Compound	Space group	Case	Functional	Remark	Result
palladium beryllium boride (Pd2BeB)	Amm2	-	DFT-PBEsol	-	E_form -0.32 eV atom⁻¹
cesium lithium vanadium oxide (Cs2Li3VO4)	Ibam	temperature: 300	Boltzmann equation in r²SCAN+U	without scattering by spins	r2SCAN+U BTE lattice thermal conductivity κ_lat at 300 K, averaged over x, y and z 2.31 W/(m·K); κ_lat along the lowest-conductivity axis (T = 300 K, BTE, r²SCAN+U) 0.61 W/(m·K); ratio of maximum to minimum directional lattice thermal conductivity at 300 K from the Boltzmann transport equation with r2SCAN+U 5.66
HfNb5Mo4 intermetallic	R-3m	-	DFT-r2SCAN	-	magnetic moment 0.00 μB per atom
BaV2O6	C2/m	(11-1) surface	r²SCAN+rVV10	-	surface energy σ 0.56 J m⁻²